Computed values

| Crystal | Space group | Method | Remark | Mean altermagnetic splitting in HSE06 [eV] |
|---|---|---|---|---|
| Mg4Ni2PtO8 (magnesium nickel platinum oxide) | #12 | a study of an altermagnet's splitting in HSE06 (with r2SCAN+U's k-mesh correction) | from a coarse k-mesh | 0.068 |